- MgGa4Sn intermetallic [P-1, No. 2]: r2SCAN meta-GGA average Bader charge of Mg 1.54 e, average Bader charge of Ga -0.37 e, average Bader charge of Sn -0.05 e
- ScZrPd intermetallic [P4mm, No. 99]: r2SCAN meta-GGA average Bader charge of Sc 1.45 e, average Bader charge of Zr 0.27 e, average Bader charge of Pd -1.63 e
- Cu2Au2Zn3 intermetallic [R-3m, No. 166]: r2SCAN meta-GGA average Bader charge of Cu 0.14 e, average Bader charge of Au -0.74 e, average Bader charge of Zn 0.40 e
- lithium silver bromide (Li3AgBr4) [Pmn21, No. 31]: r²SCAN+rVV10 average Bader charge of Li 0.90 e, average Bader charge of Ag 0.48 e, average Bader charge of Br -0.79 e
- Sc5SiSe4 [I4/m, No. 87]: r2SCAN meta-GGA average Bader charge of Sc 1.60 e, average Bader charge of Si -2.06 e, average Bader charge of Se -1.48 e
- ScRu2In intermetallic [P4/mmm, No. 123]: r2SCAN meta-GGA average Bader charge of Sc 1.54 e, average Bader charge of Ru -0.92 e, average Bader charge of In 0.30 e
- mercury beryllium selenide (HgBeSe2) [Pna21, No. 33]: r2SCAN meta-GGA average Bader charge of Hg 0.45 e, average Bader charge of Be 1.64 e, average Bader charge of Se -1.04 e
- molybdenum borosilicide (T2): r2SCAN meta-GGA average Bader charge of Mo 0.54 e, average Bader charge of Si -0.79 e, average Bader charge of B -0.95 e
- Th4GeAsSe2 [P2/m]: r²SCAN+rVV10 average Bader charge of Th 1.75 e, average Bader charge of Ge -2.00 e, average Bader charge of As -1.89 e, average Bader charge of Se -1.55 e
- Cs2CeAu2Se4 [C2/m]: r²SCAN+rVV10 average Bader charge of Cs 0.77 e, average Bader charge of Ce 1.83 e, average Bader charge of Au -0.10 e, average Bader charge of Se -0.79 e
- YbB2 (ytterbium diboride) [P6/mmm, No. 191]: r2SCAN meta-GGA average Bader charge of Yb 1.45 e, average Bader charge of B -0.73 e
- Ba2Pt6GeSb [R-3m]: r2SCAN meta-GGA average Bader charge of Ba 1.40 e, average Bader charge of Pt -0.67 e, average Bader charge of Ge 0.66 e, average Bader charge of Sb 0.57 e